First-principles data

rev-vdW-DF2 gives solid Hf(C8H13O3)2(OiPr)2 (C8H13O3 has SMILES CC([O-])=CC(=O)OC(C)(C)C) (molecular crystal, sp. gr. C2/c, Z(primitive) = 2) a d_avg(Hf–O) of 2.079 angstrom, a shortest nonbonded H...H distance between molecules of 2.19 angstrom, a shortest intermolecular carbon–hydrogen contact distance of 2.78 angstrom and a shortest intermolecular oxygen–hydrogen contact distance of 2.64 angstrom.